{"formula": "PtSnNb2S8", "sg": "Pm", "case": "sheet, 1 layer", "xc": "mBEEF", "remark": "doubtful: it includes the strain energy of another functional's geometry", "formation energy [eV per atom]": -0.69}